Calculated properties

compound & space group & system & theory & remark & result \\
\hline
Cd2SeTe & P3m1 & - & PBEsol & - & lowest optical phonon frequency at Γ (imaginary shown as negative) 23.45 cm-1 \\
LaPtSb & I41md, #109 & - & PBEsol & - & lowest optical phonon frequency at Γ (imaginary shown as negative) 18.57 cm-1 \\
Y2C electride & R-3m & +3% shear strain between [11-20] and [1-100] & PET-OMat-S (machine-learned potential) & - & lowest optical phonon frequency at Γ (imaginary shown as negative) 128.9 cm-1 \\
Al2As3In3P2 & R3m, #160 & - & r2SCAN & - & lowest optical phonon frequency at Γ (imaginary shown as negative) 36.14 cm-1; average κL at 300 K 17.21 W/(m K); in-plane (⊥ c) lattice thermal conductivity at 300 K 20.29 W/(m K); orientation-averaged phonon thermal conductivity at 300 K for isotopically pure material 17.23 W/(m K) \\
Be3Te4Zn & P-43m, #215 & - & r2SCAN & - & lowest optical phonon frequency at Γ (imaginary shown as negative) 80.97 cm-1 \\
Cl4F2GeRb2 & I4/mmm, #139 & at the lattice parameters of Cs2GeF2Cl4 & r2SCAN & - & lowest optical phonon frequency at Γ (imaginary shown as negative) -33.67 cm-1; average high-frequency dielectric constant 2.272; direction-averaged n(0) 1.507; birefringence (ne − no) -0.080 \\
Ge2LaPdSi & I4mm, #107 & (100) in-plane biaxial strain of +2% & r2SCAN & - & lowest optical phonon frequency at Γ (imaginary shown as negative) 84.52 cm-1 \\
BiFeO6PbSr & F-43m, #216 & at the lattice parameters of SrPbFeNbO6 & r2SCAN & - & lowest optical phonon frequency at Γ (imaginary shown as negative) -180.7 cm-1 \\
BaRaSe2 & R-3m, #166 & at the lattice parameters of RaSrSe2 & PET-MAD-S 1.6 (machine-learned potential) & - & lowest optical phonon frequency at Γ (imaginary shown as negative) 75.74 cm-1 \\
Mg2O5Zn3 & I4/mmm, #139 & (001) in-plane biaxial strain of +3% & PBEsol & - & lowest optical phonon frequency at Γ (imaginary shown as negative) 92.71 cm-1 \\
AlCu2ScSe4 & I-42m, #121 & (001) in-plane biaxial strain of +1% & r2SCAN & - & lowest optical phonon frequency at Γ (imaginary shown as negative) 57.03 cm-1; average high-frequency dielectric constant 7.543; direction-averaged n(0) 2.746 \\
AlInN2 & P-4m2, #115 & +3% uniaxial strain parallel to [100] & SOGGA11 & - & lowest optical phonon frequency at Γ (imaginary shown as negative) 202.4 cm-1 \\
La6N4OS & C2/m, #12 & - & r2SCAN & - & lowest optical phonon frequency at Γ (imaginary shown as negative) 58.56 cm-1 \\
chalcopyrite AgAlSe2 & - & +2% uniaxial strain parallel to [001] & HSE06 & - & lowest optical phonon frequency at Γ (imaginary shown as negative) 34.66 cm-1 \\
AgSr2Zn & Amm2, #38 & - & PBEsol & - & lowest optical phonon frequency at Γ (imaginary shown as negative) 84.14 cm-1 \\
Al3Ru4Sn & Pmmm, #47 & - & PET-OMat-S (machine-learned potential) & - & lowest optical phonon frequency at Γ (imaginary shown as negative) 85.32 cm-1 \\
PbBeSnTe3 & Imm2 & - & MACE-MPA-0 (machine-learned potential) & - & lowest optical phonon frequency at Γ (imaginary shown as negative) -306.2 cm-1 \\
Al2PSb & R3m, #160 & +0.75% uniaxial strain parallel to [0001] & MACE-MPA-0 (machine-learned potential) & - & lowest optical phonon frequency at Γ (imaginary shown as negative) 48.40 cm-1 \\
Ag2AsS3 & Imm2 & - & r2SCAN & - & lowest optical phonon frequency at Γ (imaginary shown as negative) 38.95 cm-1 \\
AsCa2Cu2Sb & P-6m2, #187 & +2.4% (10-10) biaxial strain, out-of-plane dimension fixed & r2SCAN & - & lowest optical phonon frequency at Γ (imaginary shown as negative) 64.59 cm-1 \\
Sc2InAl3N6 & P-3m1 & +0.8% biaxial strain in the (0001) plane & PBEsol & - & lowest optical phonon frequency at Γ (imaginary shown as negative) 93.20 cm-1; average κL at 300 K 11.00 W/(m K); in-plane (⊥ c) lattice thermal conductivity at 300 K 11.91 W/(m K); phonon thermal conductivity along the c-axis at 300 K 9.189 W/(m K); orientation-averaged phonon thermal conductivity at 300 K for isotopically pure material 11.01 W/(m K) \\
thortveitite-type Ge2O7Sc2 & - & (100) in-plane biaxial strain of -1.5% & rigid-ion Morse (force field) & - & lowest optical phonon frequency at Γ (imaginary shown as negative) 133.0 cm-1 \\
ilmenite-type ZnSiO3 & R-3 & -1.5% uniaxial strain along [1-100] & rigid-ion Morse (force field) & - & lowest optical phonon frequency at Γ (imaginary shown as negative) 154.7 cm-1 \\
CdCo3O4 & P-4m2, #115 & - & r2SCAN & not the ground state & lowest optical phonon frequency at Γ (imaginary shown as negative) 64.26 cm-1 \\